Calculated properties

With r2SCAN, we obtain for MgFeRh2 (P4/mmm) a heat of formation of -0.41 eV atom⁻¹.
Calculations on Fe2NbSi (Fm-3m) with r2SCAN yield a shear modulus of elasticity of 105 GPa, an elastic modulus of 268 GPa, a Poisson's ratio ν of 0.27, a ρ of 7.71 g/cc, a K of 197 GPa and a universal anisotropy index A^U of 0.03.